Computed values

Within LAK on r²SCAN geometries, a Ga atom (bonded to 4 O; to 6 O without the defect; 3.17 Å from the defect) at interstitial H (charge -1; as H on metal; nearest metals Zn at 1.7 Å, Zn at 1.9 Å, In at 2.3 Å, Ga at 2.4 Å and Zn at 3.1 Å) in amorphous oxide with a metal composition of In:Ga:Zn = 5:1:3 (remark: such values missed their lab check; a learned potential made the glass; usually not the lowest form at this charge) is found to have a C_Q(⁷¹Ga) of 27.5 MHz.
A Ga atom (bonded to 5 O; 3.34 Å from the defect) at two interstitial H from a split H2 (charge 0; as one H on metal and a hydroxyl; the metals nearest to either H are Zn at 1.7 Å, Zn at 1.7 Å, Zn at 2.3 Å, Ga at 2.4 Å and Ga at 2.6 Å) in InGaZnO₄ (amorphous, low density, 5.53 g/cm³) was studied in LAK on r²SCAN geometries (remark: such values missed their lab check; a learned potential made the glass), where its C_Q(⁷¹Ga) equals 18.2 MHz.